Simulation summary

## ordered Zr2.5Ti0.5Zn2 [P4/mmm], (001) slab, Zn termination above Zr, Zn, Zr, Zn, Zr and Zn and, on the other side, Zr termination above Ti
r2SCAN meta-GGA results
mean surface energy: 1.68 J/m²
mean tensile surface stress averaged over directions: 2.4 N/m

## TaH2 [Fm-3m], (100) slab, 2 H termination above Ta and, on the other side, Ta termination above 2 H
r2SCAN meta-GGA results
mean surface energy: 2.10 J/m²
mean tensile surface stress averaged over directions: 1.9 N/m

## Fe7Co [P4/mmm], (101) surface, ending in half a plane of Fe over 2 Fe and FeCo
r2SCAN meta-GGA results
mean surface energy: 2.77 J/m²
mean tensile surface stress averaged over directions: 1.4 N/m

## TiTaGaC [P63mc], (0001) surface, ending in Ga over Ta and, on the other side, ending in Ti over C
r2SCAN meta-GGA results
mean surface energy: 2.49 J/m²
mean tensile surface stress averaged over directions: 1.8 N/m